Calculated properties

HfO2 in Pca21, vacancy of O, on the O site with 4 Hf neighbours at a mean 2.18 Å, net spin 1 μB at charge -1 and 0 μB at charge -2 by HISS (remark: such values missed their lab check) → relaxation energy (charge -1, from the geometry of charge -2) 0.85 eV, Huang Rhys factor (charge -1, from the geometry of charge -2) 25, effective phonon energy (charge -1, along the -1/-2 configuration coordinate) 26 meV, relaxation energy (charge -2, from the geometry of charge -1) 0.78 eV, Huang Rhys factor (charge -2, from the geometry of charge -1) 22, effective phonon energy (charge -2, along the -1/-2 configuration coordinate) 26 meV